r²SCAN+rVV10 run on GaBNSb in P3m1, at 4.5 GPa finished: density of states within about 0.4 eV of the Fermi level = 0.134 states/eV per atom
r2SCAN meta-GGA run on Mg5FeNi2O8 in P4/mmm (remark: not the ground state) finished: volume = 9.4 Å³/atom
HSE06+BSE run on NO2 in P-1, at 4.5 GPa finished: binding energy of the lowest direct exciton = 3.095 eV
HSE06 hybrid DFT run on LiHg2AlSe4 in I-42m finished: calculated smallest direct gap = 1.615 eV
HSE06 hybrid DFT run on SrIn2SnO6 in R-3 finished: lattice constant a = 5.530 Å, lattice constant c = 17.65 Å, density = 5.671 g/cm³, mean distance to the nearest neighbour = 2.143 Å, shortest distance from Sr to its first shell of neighbours = 2.561 Å, longest distance from Sr to its first shell of neighbours = 2.561 Å
MS-PBEl run on HfVSe2Te2 in Cm (remark: doubtful: it includes the strain energy of another functional's geometry) finished: formation energy = -0.78 eV/atom
r2SCAN meta-GGA run on SnGe3Se3Te in Amm2, +2% biaxial strain in the (100) plane finished: onset of strong absorption (10 per μm) = 1.031 eV, reflectance at 589 nm = 63.75 %, refractive index at 589 nm = 4.680, extinction coefficient at 589 nm = 4.403, refractive index at 193 nm = 1.075, extinction coefficient at 193 nm = 1.997
DFT (PBEsol) run on BaLaNO in R3m, -0.8% biaxial strain in the (0001) plane finished: calculated smallest direct gap = 0.796 eV
r2SCAN meta-GGA run on CaAgAsS4 in C2 (remark: doubtful: the cells may differ in a second way, such as a distortion that only some of them made, so their differences needn't come from the stated change) finished: energy relative to the I-4 order with 100% unlike pairs = -30.47 meV/atom
HSE06 hybrid DFT run on BaSrTi2O6 in R3m (remark: doubtful) finished: hole mass (harmonic mean over directions) = 1.132 m_e
rVV10 run on CS2 in Cmce, at 2 GPa finished: volume = 21.5 Å³/atom
DFT-LDA run on Mg2NiCu in Fm-3m finished: density of states within about 0.2 eV of the Fermi level = 0.400 states/eV per atom, mean Fermi velocity = 8.089 10⁵ m/s, shear modulus (Hill average) = 41.78 GPa, Young's modulus (Hill average) = 108.6 GPa, elastic constant C11 = 113.3 GPa, elastic constant C12 = 79.30 GPa
LMBJ run on CaN6 in Fddd, -1.2% biaxial strain in the (100) plane finished: electron effective mass = 1.09 m_e
rVV10 run on C3H9ClSn in P21/m finished: formation energy = -0.26 eV/atom
r2SCAN meta-GGA run on TaIrCu4 in F-43m finished: density = 13.83 g/cm³, mean distance to the nearest neighbour = 2.502 Å, lattice constant a = 6.704 Å, mean distance from the Ir site to its 16 nearest neighbours = 2.810 Å
rVV10 run on C5FeO5 in C2/c, +1% biaxial strain in the (001) plane finished: electron effective mass = 4.58 m_e
r2SCAN meta-GGA run on Cd2Sn2S3Se in R-3m finished: formation energy = -0.54 eV/atom
HSE06 hybrid DFT run on KTaO2 in R3m finished: calculated band gap = 2.29 eV
DFT (PBEsol) run on IrNi5CuAg in Immm finished: density of states within about 0.2 eV of the Fermi level = 1.501 states/eV per atom, spin polarisation near the Fermi level = -27.02 %, largest spin moment on one atom = 0.230 μB
r2SCAN meta-GGA run on MgHCl in P63/mmc, +2.25% biaxial strain in the (11-20) plane finished: electron effective mass = 0.42 m_e
DFT-LDA run on Mn3Fe3Pt2Ni2 in P4mm (remark: doubtful: it includes the strain energy of another functional's geometry) finished: formation energy = 0.08 eV/atom
PBEsol+D3(BJ) run on LiS in P63/mmc finished: bulk modulus = 46 GPa
MVS run on O3-NaScO2 finished: electron effective mass = 1.14 m_e
DFT (PBEsol) run on Ag7Al3 in C2/m (remark: doubtful) finished: density of states within about 0.2 eV of the Fermi level = 0.238 states/eV per atom
DFT-LDA run on ZrAg2Ga in Fm-3m (remark: doubtful: it includes the strain energy of another functional's geometry) finished: formation energy = -0.18 eV/atom
r2SCAN meta-GGA run on ordered Mg0.5Hg0.5S in P3m1 finished: volume = 24.5 Å³/atom
r2SCAN meta-GGA run on Ca2MgNi4Al3 in P-4m2, +0.8% uniaxial strain along [001] finished: volume = 17.2 Å³/atom
r2SCAN meta-GGA run on CsPCl6 in F-43m finished: shear modulus (Hill average) = 2.21 GPa, Young's modulus (Hill average) = 5.93 GPa, elastic constant C11 = 7.79 GPa, elastic constant C12 = 5.36 GPa, elastic constant C44 = 3.29 GPa
DD-r²SCANH run on C4H9NO2Se in P-1, +0.5% uniaxial strain along [010] finished: calculated band gap = 6.84 eV
r2SCAN meta-GGA run on Ca2AuGe2 in C2/m finished: calculated band gap = 0.00 eV
HSE06 hybrid DFT run on TiTa5Ge3 in R3, -0.8% biaxial strain in the (0001) plane finished: density of states within about 0.2 eV of the Fermi level = 0.328 states/eV per atom, energy relative to the unstrained cell = 1.190 meV/atom, mean in-plane stress, positive in tension = -1.466 GPa
r2SCAN meta-GGA run on AuGe4 in Ccce finished: longest distance from Ge to its first shell of neighbours = 2.716 Å